Calculated properties

- Au₂ZnSiTe₄ (#82): HSE06 formation energy -0.22 eV/atom
- AgCu₂AuSn₂ (#107), shear strain of +1.8% between the [110] and [001] directions: MS0 density of states within about 0.2 eV of the Fermi level 0.300 states/eV per atom